First-principles data

Ru2CoAl3 (space group P4/nmm), neutral C interstitial, 24-atom cell, from the pure elements by r2SCAN+rVV10 (remark: doubtful) → E_f 1.6 eV
Mo2GaB (space group P63/mmc), neutral B-on-Ga antisite, 32-atom cell, from the pure elements by mBEEF (remark: doubtful: it includes the strain energy of another functional's geometry) → E_f 2.1 eV
ordered In0.875Al0.125As (space group I-4m2, No. 119), neutral In vacancy (VIn) (site 1 of 3), supercell size: 32 atoms, reference: pure elements by PET-OMAD-S (machine-learned potential) → E_f 3.1 eV
La2MnZnN (space group P4/mmm), neutral N vacancy, 30-atom cell, from the pure elements by hybrid DFT (HSE06) (remark: doubtful: it includes the strain energy of another functional's geometry) → E_f 3.1 eV
SrAuSi (space group P3m1, No. 156), neutral Au vacancy (VAu), supercell size: 54 atoms, reference: pure elements by hybrid DFT (HSE06) (remark: doubtful: it includes the strain energy of another functional's geometry) → E_f 2.4 eV
Bi2Sb4Se3Te6 (space group P3m1, No. 156), neutral Te vacancy (VTe) (site 1 of 6), supercell size: 45 atoms, reference: pure elements by PET-OMat-S+D3(BJ) (machine-learned potential) → E_f 1.5 eV
Ga2AlN3 (space group C222_1, No. 20), neutral antisite Ga on the Al sublattice (GaAl), supercell size: 48 atoms, reference: pure elements by PET-OMat-S (machine-learned potential) → E_f 1.9 eV
LaPd6Cu6 (space group C2/m), neutral Pd vacancy (site 2 of 3), 26-atom cell, from the pure elements by hybrid DFT (HSE06) (remark: doubtful: it includes the strain energy of another functional's geometry) → E_f 1.5 eV